## GeSi3C3Sn (Cm)
r2SCAN meta-GGA results
D(E) averaged from about 0.2 eV below to about 0.2 eV above E_F: 0.078 states/eV per atom

## orthorhombic AlSb (Pmmn), (100)-plane biaxial strain: +1.6%
DFT (PBE) results
D(E) averaged from about 0.2 eV below to about 0.2 eV above E_F: 0.505 states/eV per atom
mean Fermi velocity ⟨v_F⟩: 7.402 10⁵ m/s
strain energy: 2.646 meV/atom
half-trace of the in-plane stress tensor (compression negative): 0.999 GPa

## tetragonal EuH2 (P4_2/mnm)
DFT (PBEsol) results
remark: doubtful
D(E) averaged from about 0.2 eV below to about 0.2 eV above E_F: 0.820 states/eV per atom
spin polarisation near the Fermi level: 98.14 %

## GdCuInO4 (I4mm), at 6 GPa
DFT (PBEsol) results
remark: doubtful
D(E) averaged from about 0.2 eV below to about 0.2 eV above E_F: 0.108 states/eV per atom
spin polarisation near the Fermi level: 7.79 %

## Pt2PdNiSi4 (Pm), +1.2% biaxial strain in the (100) plane
DFT (PBE) results
D(E) averaged from about 0.2 eV below to about 0.2 eV above E_F: 0.316 states/eV per atom
strain energy: 3.693 meV/atom
half-trace of the in-plane stress tensor (compression negative): 3.311 GPa

## orthorhombic BIn2Sb3 (Imm2), uniaxially strained by -2.4% along [001]
r2SCAN+D4 results
D(E) averaged from about 0.2 eV below to about 0.2 eV above E_F: 0.050 states/eV per atom

## trigonal C2HfMo2Nb (P3m1)
r2SCAN meta-GGA results
D(E) averaged from about 0.2 eV below to about 0.2 eV above E_F: 0.416 states/eV per atom

## rhombohedral Li2O6OsTa (R3)
PW91 results
D(E) averaged from about 0.2 eV below to about 0.2 eV above E_F: 0.277 states/eV per atom
spin polarisation near the Fermi level: 33.46 %
maximum site-projected spin moment: 1.700 μ_B

## tetragonal Cu6NiPt (P4/mmm), (001)-plane biaxial strain: +4.5%
DFT (PBEsol) results
D(E) averaged from about 0.2 eV below to about 0.2 eV above E_F: 0.442 states/eV per atom
half-trace of the in-plane stress tensor (compression negative): 1.536 GPa

## tetragonal BaNb2O6Sr (P4/mmm)
DFT (PBEsol) results
D(E) averaged from about 0.2 eV below to about 0.2 eV above E_F: 0.252 states/eV per atom

## orthorhombic Al2Ni3Pt3 (Pmmm), (001)-plane biaxial strain: +0.8%
DFT (PBE) results
D(E) averaged from about 0.2 eV below to about 0.2 eV above E_F: 0.752 states/eV per atom
spin polarisation near the Fermi level: -35.33 %
maximum site-projected spin moment: 0.409 μ_B
strain energy: 1.108 meV/atom
half-trace of the in-plane stress tensor (compression negative): 1.819 GPa

## hexagonal NNb (P6_3mc)
r2SCAN meta-GGA results
D(E) averaged from about 0.2 eV below to about 0.2 eV above E_F: 0.256 states/eV per atom
mean Fermi velocity ⟨v_F⟩: 3.190 10⁵ m/s

## Fe4PtNi3 (C2/m)
DFT (PBE) results
D(E) averaged from about 0.2 eV below to about 0.2 eV above E_F: 0.601 states/eV per atom
spin polarisation near the Fermi level: -39.00 %
maximum site-projected spin moment: 2.662 μ_B

## orthorhombic ordered PtGe0.5Si0.5 (Pmn2_1)
RPBE results
D(E) averaged from about 0.2 eV below to about 0.2 eV above E_F: 0.258 states/eV per atom

## cubic Cs2F6NiTl (Fm-3m)
DFT (PBE) results
D(E) averaged from about 0.2 eV below to about 0.2 eV above E_F: 0.279 states/eV per atom
spin polarisation near the Fermi level: 99.48 %
maximum site-projected spin moment: 0.952 μ_B

## trigonal NTaW (P3m1), same cell size and shape as TaWC
DFT (PBE) results
D(E) averaged from about 0.2 eV below to about 0.2 eV above E_F: 0.624 states/eV per atom
mean Fermi velocity ⟨v_F⟩: 5.833 10⁵ m/s
free-carrier plasma energy averaged over all directions: 6.952 eV
in-plane Drude plasma frequency: 6.566 eV
unscreened plasma frequency along c: 7.665 eV
mean ρ_0 × λ over crystal directions: 6.554 10⁻¹⁶ Ω m²